AlRh<sub>2</sub>Y<sub>2</sub> in Immm | r²SCAN | magnetic moment 0.00 μB/atom
Mn6AlGe in P4/mmm | r²SCAN | magnetic moment 0.69 μB/atom
CuPtPd<sub>6</sub> in Fm-3m | r²SCAN (remark: the magnetic order is undecided) | magnetic moment 0.10 μB/atom
Ni<sub>7</sub>Sr<sub>9</sub>O<sub>21</sub> in R-3c | r2SCAN+U (remark: the magnetic order is undecided) | magnetic moment 0.00 μB/atom
raspite (WPbO<sub>4</sub>) in P2<sub>1</sub>/c | HSE | magnetic moment 0.00 μB/atom
Mo<sub>7</sub>OsCu<sub>16</sub>O<sub>32</sub> in P1 | HSEsol (remark: the magnetic order is undecided) | magnetic moment 0.04 μB/atom
MgCl6 in P-1 | r2SCAN+rVV10 | magnetic moment 0.00 μB/atom
NiLaGeH in P4/nmm | r²SCAN | magnetic moment 0.00 μB/atom